amorphous SiO2 with 4.1 OH per nm², full inhibitor layer of HCOOH (bound by HCOOH + OH* → CHO2* + H2O), 1.45 nm² cell, 4.1 molecules per nm²; r²SCAN+rVV10 (remark: one patch of a glass that a learned potential made; the full layer is unfavourable at 200 °C and 100 Pa; the slab has a lower form); mean length of the O-Si bonds to the surface: 1.65 Å; mean Bader charge of a molecule's largest adsorbed fragment: -0.84 e; change in the cell's dipole moment from the uninhibited surface (positive if its positive end points outward): -0.38 e Å